one added water molecule (whole or as two hydroxyls) in amorphous InGaZnO4 of low density (4.75 g/cm³), charge 0, as two hydroxyls, with O bonded to Zn at 2.08 Å, In at 2.22 Å, Zn at 2.23 Å, and O bonded to Zn at 2.01 Å, In at 2.36 Å, In at 2.37 Å / r²SCAN (remark: a learned potential made the glass) / maximum harmonic wavenumber ν̃_max of the defect atoms, host held fixed 3817 cm-1 / mean q<sub>Bader</sub> of that O -1.25 e
F_i in a-In-Ga-Zn-O (In:Ga:Zn = 2:3:1), charge -1, as a fluoride ion, with F bonded to Zn at 2.10 Å, In at 2.18 Å, In at 2.55 Å, In at 2.63 Å / r²SCAN (remark: a learned potential made the glass) / maximum harmonic wavenumber ν̃_max of the defect atoms, host held fixed 345 cm-1 / q<sub>Bader</sub> of that F -0.80 e